Calculated properties

With r2SCAN, we obtain for the pair of off-center substitutional F atoms on Mo sites in cubic Mo (space group Im-3m) (108-site supercell, 2.52 Å apart, on lattice sites 4.46 Å apart, sharing 3 host neighbours, each F beside 5 Mo) (remark: this method missed its lab check on indium's pairs in Cu and Ag; may include binding to the vacancy beside F; the interaction reaches far, so further shells and periodic images may matter) a binding energy Eb (positive values indicate an attractive interaction) of 0.480 eV.
With rev-vdW-DF2, we obtain for the I adatom on Al/Rh-terminated RhAl(110) at an initial P coverage of 7.9 nm⁻² (1.01 nm² cell) (remark: the layer has a lower arrangement that the search missed; the search may have missed a lower arrangement of the layer) a shortest I–Al bond length between adsorbate and surface of 2.67 angstrom.
Calculations on an N vacancy with added H near the interface of SiO2 on the polar faces of GaN (5.9 Å into the GaN from interface 2, the N face, (000-1), of GaN against SiO2) with TASK (remark: one site in one model; shallow levels aren't counted; the passivant doesn't stay bonded at the defect) yield a stable charge state at the VBM of GaN of 2 e and a stable charge state at the CBM of GaN of 0.00 e.
Calculations on a fluorine atom occupying a sulfur lattice site adjacent to a nitrogen atom occupying a sulfur lattice site (F_S–N_S) in 2H-MoS2 (space group P63/mmc) (2H polytype, at the measured lattice, charge -1, Cs symmetry) with HSE06 yield a mean N–Mo distance (defect N to 3 Mo neighbours) of 1.968 angstrom and a mean F–Mo distance (defect F to 2 Mo neighbours) of 2.177 angstrom.
With r2SCAN+rVV10, we obtain for a freestanding anatase-phase (I41/amd) TiO2 nanosheet with (101) faces and 6 cation layers (2×1 cell, bare, doped with 1 Hf for Ti per 39 Å² cell, dopants in the middle layers) (remark: not checked against measurements; the k-mesh can miss a band edge) an ionization energy of the surface with the higher vacuum level of 7.73 eV, an ionization potential (IP) at the face with the lower vacuum level of 7.66 eV, an electron affinity Eea of the termination with the higher vacuum energy of 5.08 eV, an electron affinity (EA) on the lower-vacuum-level side of 5.01 eV and a computed band-gap energy (counting any surface states) of 2.65 eV.
With transition-state theory on RPBE with PBEsol's prefactor, we obtain for Cr/Pt(111) (single adatom, B step, triangular microfacet) (remark: the same calculation in r2SCAN+rVV10 missed its lab check on barriers; the saddle is unconfirmed) a hop frequency per pathway for crossing the descending step at 25 °C of 91000 s⁻¹, a hop frequency per pathway for crossing the descending step at 100 °C of 2.9e+06 s⁻¹, a hop frequency per pathway for crossing the descending step at 250 °C of 1.4e+08 s⁻¹ and a hop frequency per pathway for crossing the descending step at 400 °C of 1.3e+09 s⁻¹.
With PBEsol on HSE06 geometries, we obtain for Pb on Ga's site in wurtzite GaN (space group P63mc) (charge 0, spin 1/2, about C3v symmetry, nucleus: Ga with 4 N at 1.93 to 1.96 Å, 5.26 Å from the atom with the most spin, mean of 3 alike) a CQ(⁶⁹Ga) of 5.60 MHz and a Voronoi atomic spin population ρ of 0.004 electrons.
Calculations on a nickel atom occupying an aluminum lattice site (Ni_Al) in wurtzite AlN (charge +1, spin 1, about C3v symmetry, nucleus: Al with 4 N at 1.87 to 1.94 Å, 3.13 Å from the atom with the most spin, mean of 3 alike) with HSE06 (remark: may be spin-contaminated) yield a quadrupole coupling constant CQ(²⁷Al) of 5.51 MHz, an asymmetry parameter η of 0.73, a Voronoi atomic spin population ρ of 0.004 electrons, an atomic s spin population ρs (PAW sphere) of 0.002 electrons, a p-projected spin magnetization within the atom's PAW sphere of 0.002 electrons and a d-orbital spin population in the atom's PAW sphere of -0.001 electrons.
Calculations on the O_i–O_i defect pair in cubic W (space group Im-3m) (108-site supercell, 2.26 Å apart, sharing 1 host neighbour, each O beside 4 W) with r2SCAN (remark: not checked against measurements; the interaction reaches far, so further shells and periodic images may matter) yield a binding energy Eb (positive values indicate an attractive interaction) of 1.414 eV.
With transition-state theory on HSE06//r2SCAN+rVV10, we obtain for a single Sb adatom on Cl-terminated Si(111) (one Cl per surface Si atom) (remark: the same calculation in r2SCAN+rVV10 missed its lab check on barriers; a barrier under about 0.01 eV isn't resolved; the adatom is metastable, as it's lower once it enters or rearranges the surface; the prefactor is assumed, and may be tenfold off; only a scale, as the barrier is under 3 kT) a surface-diffusion hop rate per path, lowest-barrier direction, 25 °C of 5.3e+12 s⁻¹, a surface-diffusion hop rate per path, lowest-barrier direction, 100 °C of 6.9e+12 s⁻¹, a surface-diffusion hop rate per path, lowest-barrier direction, 250 °C of 1e+13 s⁻¹ and a surface-diffusion hop rate per path, lowest-barrier direction, 400 °C of 1.3e+13 s⁻¹.
With TASK, we obtain for Al on Ga's site near the interface of amorphous Al2O3 on amorphous InGaZnO4 (0.3 Å into the amorphous InGaZnO4 from interface 2, at a site bonded to 5 O) (remark: one site in one model; a metastable level in HSE06; the glass itself may hold the carrier; the same calculation in HSE06 missed its lab check) a thermodynamic charge-state transition energy (+1/0) measured from the valence band top of amorphous InGaZnO4 of 0.29 eV.
Calculations on an O atom (bonded to 1 Ga and 2 Zn; 3.42 Å from the defect) at interstitial H (charge -1; as H on metal; nearest metals Zn at 1.6 Å, Zn at 1.7 Å, Ga at 3.2 Å, Ga at 3.2 Å and Ga at 3.5 Å) in amorphous Ga-Zn mixed oxide with a molar Ga-to-Zn ratio of 1:1 with r2SCAN (remark: not checked against measurements; a learned potential made the glass; usually not the lowest form at this charge; includes a lasting rearrangement of the glass; without the cell's charged background, about 0.2 eV higher per unit of positive charge; with the core hole its sign may differ) yield an O 1s XPS binding energy shift (initial-state approximation) referenced to the mean of all O sites in the defect-free film of -0.14 eV and an initial-state O 1s core-level binding energy shift relative to the same atom in the defect-free structure of 0.23 eV.
Calculations on the gas-phase ligand exchange BBr3 + SiH2Cl2 → BHBr2 + SiHBrCl2 with CCSD(T)//ωB97X-D3(BJ) (remark: not checked against measurements) yield a ΔHr(T = 298 K) of -23.6 kJ/mol.
Calculations on the reaction O-H* + AlMe3 → O-AlMe2* + CH4 (first ligand exchange) on α-quartz SiO2(10-10) hydroxylated with 7.6 vicinal silanols per square nanometre (1.31 nm² cell) with transition-state theory on ωB97M-V//r2SCAN+rVV10 with a CCSD(T) cluster correction (remark: r2SCAN+rVV10 missed its lab check on barriers) yield a base-10 logarithm of the per-site rate (s⁻¹, per free site) of barrier crossing from the gas at 1 Torr and 200 °C of 4.5, a base-10 logarithm of the per-site rate (s⁻¹, per free site) of barrier crossing from the gas at 1 Torr and 300 °C of 3.6, a base-10 logarithm of the per-site rate (s⁻¹, per free site) of barrier crossing from the gas at 1 Torr and 400 °C of 2.9, a common logarithm of the rate constant in s⁻¹ for the adsorbed reactant to cross the barrier at 100 °C of 4.9, a common logarithm of the rate constant in s⁻¹ for the adsorbed reactant to cross the barrier at 200 °C of 6.5 and a common logarithm of the rate constant in s⁻¹ for the adsorbed reactant to cross the barrier at 300 °C of 7.5.
Calculations on As on Ga's site in GaAl3P4 (space group P-43m) (an ordered alloy, with the pure elements as reservoirs) with HSE06 (remark: not checked against measurements) yield a defect formation energy at mid-gap of 2.59 eV, a lowest-formation-energy charge state at midgap of 1 e, an E_form at the VBM (q = +2) of 0.55 eV, an E_form at the VBM (q = +1) of 1.44 eV and an E_form at the VBM (q = 0) of 2.77 eV.
Calculations on a surface Ir atom (bonded to 9 Ir, and to W of the adsorbate; 0.3 Å above the adsorbate-free surface's top heavy atom) beside the adsorbed product of the step WF6 → WF5* + F* on clean Ir(111) surface (coverage 0.98 per nm²) with r2SCAN ΔSCF on r2SCAN+rVV10 geometries (remark: its lab check passed, but had no case like this; the product may have lower forms) yield a BE(Ir 4f7/2) relative to the Fermi edge with single-line experimental calibration of 60.68 eV, a XPS chemical shift of Ir 4f7/2 from the substrate component of -0.13 eV, an initial-state Ir 4f7/2 chemical shift referenced to the substrate signal of -0.46 eV and an Ir 4f7/2 XPS shift due to final-state effects, measured from the substrate's own peak of 0.33 eV.
With PBEsol on rescaled r2SCAN geometries, we obtain for a freestanding 1.09 nm (112) film of tetragonal NbP (space group I41md) (10 atomic layers, unlike faces with the top one Nb-terminated, with 3.4 N atoms/nm² adsorbed in an ordered layer on the top face) (remark: functionals differ widely on its moments) a largest atomic moment, m_max of 0.00 μB.
Calculations on Cd on Ge's site in alpha-quartz GeO2 (space group P3121) with DD-RSH-CAM (remark: not converged with the cell's size; the carriers may be the host's own; a charge may not be stable; the host's gap may be too wide) yield a (4+/3+) thermodynamic transition level above the valence band edge of 1.77 eV and a (4+/3+) thermodynamic transition level below the conduction band edge of 6.60 eV.
With r2SCAN, we obtain for a Ge dangling bond (backed by two Ge and one O) with P in place of the Ge near the interface of GeO2 on Ge(001) (0.8 Å into the Ge from interface 1) (remark: one site in one model; shallow levels aren't counted) a Fermi-level-independent charge state within the band gap of Ge of 0.00 e.
With r2SCAN-D4//ωB97X-D3(BJ), we obtain for the gas-phase dipolar dissociation e⁻ + WCl5(py) → WCl4(py)⁺ + Cl⁻ + e⁻ (py: pyridine) (remark: not checked against measurements) a thermochemical onset at 0 K of 6.49 eV.
With LAK on r2SCAN geometries, we obtain for an O atom (bonded to 2 Ga and 1 Zn; 3.94 Å from the defect) at interstitial H (charge -1; as a hydroxyl; nearest metals Ga at 2.5 Å, In at 2.7 Å, In at 3.0 Å, Ga at 3.1 Å and Zn at 3.1 Å) in amorphous InGaZnO_x (In/Ga/Zn molar ratio 1/2/1) (remark: such values missed their lab check; a learned potential made the glass; it may ionize in a larger cell; metals trap two of the electrons, and in HSE06 such forms are almost never as stable as charge +1) an electric quadrupole coupling constant C_Q of the O-17 nucleus of 5.17 MHz.
With r2SCAN+rVV10 with HSE06 band edges, we obtain for a niobium atom occupying a magnesium lattice site (Nb_Mg) in tetragonal MgSe2Zn (space group P-4m2) (an ordered alloy) a zero-phonon line for electron capture in charge state +2 of 2.04 eV, a relaxation energy E_rel (electron capture, initial charge +2) of 0.33 eV, an avg. phonon energy (e⁻ capture at q = +2) of 27 meV, a lower bound to the Huang-Rhys S factor for electron capture at a centre in charge state +2 of 12.2, a classical barrier for electron capture by multiphonon emission at a center of charge +2 of 2.25 eV and a free-to-bound emission linewidth at 300 K (electron capture in charge state +2) of 0.32 eV.
Calculations on an isolated Mo adatom at the A step of stepped Zr(0001) (square microfacet) with RPBE (remark: the same calculation in r2SCAN+rVV10 missed its lab check on barriers; the program warned about an electronic state; the slab's magnetism may be an artefact) yield a step-down diffusion barrier via the hopping mechanism, relative to the upper-edge site of 0.082 eV.
Calculations on GaAs (F-43m) with 6.25% of the As atoms replaced by P (1.4×10²¹ cm⁻³) (periodic array of neutral dopants, at the undoped r2SCAN lattice, no spin-orbit coupling) with HSE06 on r2SCAN geometries (remark: not checked against measurements) yield a CB group velocity divided by that of the pristine host, corrected for supercell folding and taken at the level one electron per impurity atom would reach of 0.99, a retained spectral weight (unfolded conduction band, at the level for 1 electron/dopant) of 99 %, a proportion of conduction-band wavefunction weight on P sites at EF assuming one electron per dopant of 2.9 % and a replaced-atom character of the undoped conduction band at the energy corresponding to a filling of one electron per dopant of 2.4 %.